Simulation summary

With r2SCAN-D4//ωB97X-D3(BJ), we obtain for the gas-phase protolysis Hf(NH2)Cl3 + NH3 → Hf(NH2)2Cl2 + HCl (remark: the same calculation in ωB97M-V missed its lab check on transition metals' reaction enthalpies) a 298 K reaction enthalpy of 86.4 kJ/mol.
Calculations on the gas-phase protolysis NbCl5 + HBr → NbBrCl4 + HCl with PW6B95-D3(BJ)//ωB97X-D3(BJ) (remark: the same calculation in ωB97M-V missed its lab check on transition metals' reaction enthalpies) yield a 298 K reaction enthalpy of -2.3 kJ/mol.
With r2SCAN-D4//ωB97X-D3(BJ), we obtain for the formation of Co(PF₃)₄ and HCl from CoH(PF₃)₄ and a free Cl atom via gas-phase abstraction (remark: the same calculation in ωB97M-V missed its lab check on transition metals' reaction enthalpies) a 298 K reaction enthalpy of -130.3 kJ/mol.
Calculations on gas-phase protolytic ligand exchange between AlH(CH₃)₂ and CH₃C(O)OH forming Al(CH₃C(O)O)(CH₃)₂ and H₂ with r2SCAN-D4//ωB97X-D3(BJ) yield a 298 K reaction enthalpy of -217.0 kJ/mol.